{"formula": "Pb6S5Se", "sg": "Pmmm, orthorhombic", "case": "P substituting for S (P(S)) (site 3 of 3), 1 of 10 replaced", "xc": "r2SCAN+rVV10", "calculated widest gap near the Fermi level [eV]": 0.296, "calculated gap between filled and empty levels [eV]": 0.000}